DFT-r2SCAN run on PdYSr₂O₆ [P2₁/c] finished: heat of formation = -2.4 eV per atom
DFT-r2SCAN run on Ba2RhNpS6 [C2/m] finished: heat of formation = -1.7 eV per atom